crystal; space group; case; functional; remark; result
BaYAuTeSe2; Cmcm; negative charge carriers (e⁻); r2SCAN with spin–orbit coupling; The undoped crystal's own electrons and holes change the coefficient by 10 μV/K or more up to 10¹⁸ per cm³ at 900 K, and the second set's often at heavier doping and lower temperature too. Those values hang on the gap, and on giving electrons and holes the same relaxation time. r2SCAN usually makes a gap too narrow. HSE06 gives these bands a gap of 1.43 eV; "highest power factor over relaxation time (300 K) 7.4 ×10¹⁰ W/(m K² s); highest power factor over relaxation time (600 K) 18 ×10¹⁰ W/(m K² s); highest power factor over relaxation time (900 K) 29 ×10¹⁰ W/(m K² s)"
Ca2BiScO6; P2_1/c; negative charge carriers (e⁻); r2SCAN with spin–orbit coupling; -; highest power factor over relaxation time (with a coefficient of at least 100 microvolt per K, 300 K) 7.0 ×10¹⁰ W/(m K² s)
Sr4Mg3F14; P-62m; negative charge carriers (e⁻); HSE06 with spin–orbit coupling; -; "highest power factor over relaxation time (300 K) 3.1 ×10¹⁰ W/(m K² s); highest power factor over relaxation time (600 K) 8.5 ×10¹⁰ W/(m K² s); highest power factor over relaxation time (900 K) 15 ×10¹⁰ W/(m K² s)"
kiddcreekite (Cu6SnWS8); -; negative charge carriers (e⁻); HSE06 with spin–orbit coupling; -; "highest power factor over relaxation time (with a coefficient of at least 100 microvolt per K, 300 K) 2.0 ×10¹⁰ W/(m K² s); highest power factor over relaxation time (with a coefficient of at least 100 microvolt per K, 600 K) 11 ×10¹⁰ W/(m K² s)"
BiRuSe; P2_1/c; negative charge carriers (e⁻); r2SCAN with spin–orbit coupling; The undoped crystal's own electrons and holes change the coefficient by 10 μV/K or more up to 10¹⁹ per cm³ at 600 K and up to 10²⁰ at 900 K, and the second set's often at heavier doping and lower temperature too. Those values hang on the gap, and on giving electrons and holes the same relaxation time. r2SCAN usually makes a gap too narrow. HSE06 gives these bands a gap of 0.80 eV; "highest power factor over relaxation time (300 K) 11 ×10¹⁰ W/(m K² s); highest power factor over relaxation time (600 K) 32 ×10¹⁰ W/(m K² s); highest power factor over relaxation time (900 K) 48 ×10¹⁰ W/(m K² s)"
Cu3NbTe3Se; R3m; negative charge carriers (e⁻); HSE06 with spin–orbit coupling; -; "highest power factor over relaxation time (300 K) 14 ×10¹⁰ W/(m K² s); highest power factor over relaxation time (600 K) 29 ×10¹⁰ W/(m K² s); highest power factor over relaxation time (900 K) 39 ×10¹⁰ W/(m K² s)"
CuInZrSe2S; Cmcm; negative charge carriers (e⁻); HSE06 with spin–orbit coupling; -; "highest power factor over relaxation time (300 K) 21 ×10¹⁰ W/(m K² s); highest power factor over relaxation time (600 K) 39 ×10¹⁰ W/(m K² s); highest power factor over relaxation time (900 K) 51 ×10¹⁰ W/(m K² s)"
Ba2ZnBiAs; P2_1/m; negative charge carriers (e⁻); HSE06 with spin–orbit coupling; -; "highest power factor over relaxation time (300 K) 18 ×10¹⁰ W/(m K² s); highest power factor over relaxation time (600 K) 40 ×10¹⁰ W/(m K² s); highest power factor over relaxation time (900 K) 58 ×10¹⁰ W/(m K² s)"